{"formula": "NbW2MoSi8", "sg": "P2/m", "case": "neutral Si vacancy (next to 2 Nb, 5 Si and 3 W), 24-atom cell, from the pure elements", "xc": "PET-OMat-S (machine-learned potential)", "energy of formation [eV]": 2.56}
{"formula": "ZrSi2-type hafnium digermanide", "case": "neutral Va_Ge (8-fold site), Ge-rich case, periodic cell with 30 atoms", "xc": "PBEsol", "energy of formation [eV]": 1.07}
{"formula": "BST 50/50", "sg": "No. 99", "case": "neutral Va_Ti (5-fold site), 30-atom cell, chemical potentials of the pure elements", "xc": "SevenNet-0 (machine-learned potential)", "energy of formation [eV]": 13.73}
{"formula": "WSSe", "case": "neutral S_Se in a sheet, 36-atom cell, chemical potentials of the pure elements", "xc": "PBE", "remark": "doubtful: it includes the strain energy of another functional's geometry", "energy of formation [eV]": -0.80}
{"formula": "HfPd2", "sg": "I4/mmm", "case": "neutral Pd vacancy, under +2.4% of biaxial strain in the (001) plane, 27-atom cell, Pd-rich", "xc": "PBE", "energy of formation [eV]": 2.09}
{"formula": "Pb2CrO5", "sg": "No. 12", "case": "neutral Va_Pb (3-fold site), 32-atom cell, chemical potentials of the pure elements", "xc": "PBE", "energy of formation [eV]": 3.82}
{"formula": "zinc-blende gallium(III) antimonide", "sg": "No. 216", "case": "neutral Va_Ga, Sb-rich case, periodic cell with 32 atoms", "xc": "r2SCAN+D4+SOC", "remark": "doubtful: it includes the strain energy of another functional's geometry", "energy of formation [eV]": 2.12}
{"formula": "HgCdTe2", "sg": "No. 1", "case": "neutral Va_Hg (2-fold site), 24-atom cell, chemical potentials of the pure elements", "xc": "TPSS", "remark": "doubtful: it includes the strain energy of another functional's geometry", "energy of formation [eV]": 0.84}